Simulation summary

According to HISS, C on O's site with added F near the interface of amorphous Al2O3 on amorphous InGaZnO4 (2.8 Å into the amorphous InGaZnO4 from interface 1) (remark: one site in one model; includes a wider rearrangement of the stack; an unsure charge correction; not checked against measurements) has an energy of reaction for passivation, atoms referenced to F$_2$ molecules, Fermi energy at midgap of a-InGaZnO$_4$ (negative = exothermic) of -2.19 eV and a ΔE$_{pass}$ for HF → passivated defect + 1/2 H$_2$, E$_F$ at midgap of a-InGaZnO$_4$ (negative = exothermic) of 0.85 eV.